First-principles data

1. beta-Ti3Au (space group #223), molybdenum at the gold position (MoAu), Mo doping level: 25%: HSE density of states N(E) averaged over approximately E_F ± 0.4 eV 0.905 states/eV per atom
2. famatinite Cu3SbS4 (space group I-42m), Sn substituting for S, 25% Sn: GGA-PBEsol density of states N(E) averaged over approximately E_F ± 0.4 eV 0.355 states/eV per atom